B substituting for Sn in free-standing monolayer 1T-SnS2 was studied in rev-vdW-DF2 (remark: one charge is never the lowest in HSE06 (negative U); such values missed their lab check), where its transition level above valence band (+1/0) equals 1.03 eV, its transition level below conduction band (+1/0) equals 0.46 eV, its transition level relative to the vacuum level (+1/0) equals -5.92 eV, its transition level above valence band (0/-1) equals 1.36 eV, its transition level below conduction band (0/-1) equals 0.12 eV and its transition level relative to the vacuum level (0/-1) equals -5.58 eV.

Within r2SCAN meta-GGA, ZnO (P63mc) with H on 2.78% of the O sites (1.2×10²¹ cm⁻³) (periodic array of neutral dopants, at the undoped r2SCAN lattice, site symmetry 3m, no spin-orbit coupling) (remark: not checked against measurements; another form is close in energy, and other methods may prefer it) is found to have a Fermi level above the conduction band edge (undoped host with as many electrons in rigid bands) of 1.216 eV and a density of states at the Fermi level (undoped host with as many electrons in rigid bands) of 2e+21 per eV per cm³.